Calculated properties

bare monoclinic HfO2(-111), etch step CF4(g) → CF3 (on 1 O) + F (on 1 Hf) (CF4 breaking its C-F bond), 1.31 nm² cell / HSE06-D3(BJ)//r2SCAN+rVV10 (remark: not checked against measurements) / activation barrier (from the adsorbed state) 2.26 eV / transition-state energy (relative to the separated reactants) 1.98 eV / reverse barrier 4.04 eV / overall barrier (largest rise from any state to a later one) 2.26 eV